Simulation summary

Within r2SCAN+rVV10, C₈H₁₅N₅O₈ (space group P1̄) is found to have an average Bader volume per C atom of 5.5 Å3, an average Bader volume per H atom of 3.3 Å3, an average Bader volume per O atom of 16.2 Å3 and an average Bader volume per N atom of 14.6 Å3. the Hf-Zr-Rh-Bi compound Hf₃Zr₃RhBi₂ (space group P6̄2m) was studied in r2SCAN, where its average Bader volume per Hf atom equals 18.3 Å3, its average Bader volume per Zr atom equals 18.4 Å3, its average Bader volume per Rh atom equals 26.3 Å3 and its average Bader volume per Bi atom equals 31.6 Å3. Within r2SCAN, the strontium actinium scandium oxide SrAcScO₄ (space group I4mm) is found to have an average Bader volume per Sr atom of 17.2 Å3, an average Bader volume per Sc atom of 7.9 Å3, an average Bader volume per Ac atom of 21.7 Å3 and an average Bader volume per O atom of 14.8 Å3. Within r2SCAN+rVV10, Pb₂PoS (space group R3̄m) is found to have an average Bader volume per Pb atom of 26.7 Å3, an average Bader volume per Po atom of 41.5 Å3 and an average Bader volume per S atom of 28.8 Å3. Within r2SCAN, BiRhTiO6 (space group P312) is found to have an average Bader volume per Bi atom of 14.6 Å3, an average Bader volume per Rh atom of 10.8 Å3, an average Bader volume per Ti atom of 6.8 Å3 and an average Bader volume per O atom of 12.3 Å3. B4C (space group P1) was studied in r2SCAN, where its average Bader volume per B atom equals 6.0 Å3 and its average Bader volume per C atom equals 13.4 Å3. C14H22I2N2O4PtS2 (space group P-1) was studied in r2SCAN+rVV10, where its average Bader volume per I atom equals 49.4 Å3. Within r2SCAN, the La-Y-Co compound La₅YCo₃ (space group C2/m) is found to have an average Bader volume per La atom of 30.9 Å3, an average Bader volume per Y atom of 24.0 Å3 and an average Bader volume per Co atom of 29.5 Å3. the Rh-Pt-Zn compound RhPt₂Zn₃ (space group P4/mmm) was studied in r2SCAN, where its average Bader volume per Rh atom equals 16.1 Å3, its average Bader volume per Pt atom equals 18.3 Å3 and its average Bader volume per Zn atom equals 10.0 Å3. Within r2SCAN, the Ni-Pd-Cu compound Ni₂Pd₃Cu₄ (space group C2/m) is found to have an average Bader volume per Ni atom of 11.2 Å3, an average Bader volume per Pd atom of 15.3 Å3 and an average Bader volume per Cu atom of 11.1 Å3. Within r2SCAN, the Ru-Rh-Pt compound Ru₂Rh₅Pt₂ (space group P1̄) is found to have an average Bader volume per Ru atom of 13.3 Å3, an average Bader volume per Rh atom of 13.6 Å3 and an average Bader volume per Pt atom of 15.7 Å3. C₂₈H₁₈N₆ (space group P1̄) was studied in r2SCAN+rVV10, where its average Bader volume per C atom equals 9.5 Å3, its average Bader volume per H atom equals 5.8 Å3 and its average Bader volume per N atom equals 19.6 Å3.